First-principles data

Formula; Space group; Functional; Result
monoclinic RhYB₂O₆; C2/c; DFT (r2SCAN); "volumetric mass density 5.59 g/cm³; decomposition energy (negative if stable) 63 meV/atom; cohesive energy 6.40 eV/atom"
rhombohedral hexaboron monoxide (B₆O); R3̄m; r²SCAN+rVV10; calculated energy gap 2.12 eV